Simulation summary

Task: estimate the r2SCAN result for Pd6TeSe (space group #38).
Answer: principal EFG component Vzz at the Te site 6.33 ×10²¹ V/m², tellurium electric field gradient (EFG) asymmetry parameter 0.31, principal EFG component Vzz at the Se site -7.73 ×10²¹ V/m² and selenium electric field gradient (EFG) asymmetry parameter 0.35